First-principles data

When Hf on Si's site next to interstitial H in alpha-quartz SiO2 in P3221 (charge +1) is calculated with r2SCAN meta-GGA (remark: such values missed their lab check), the initial-state ΔBE(O 1s) w.r.t. perfect crystal (one atom at r = 3.4 Å from defect center, 3rd highest value of 3 site types at this r) is 0.83 eV, the oxygen 1s initial-state chemical shift in binding energy, referenced to the perfect lattice, for the atom with the 2nd highest value among 3 distinct kinds lying 3.4 Å from the centre of the defect is 1.14 eV, the initial-state O 1s core-level binding-energy shift relative to the perfect crystal (single atom 3.4 Å from the defect center, highest value among 3 inequivalent sites at that distance) is 1.32 eV and the defect-induced change in the 1s binding energy of one oxygen atom 3.6 Å from the center of the defect (initial-state model, relative to the perfect crystal) is 0.82 eV.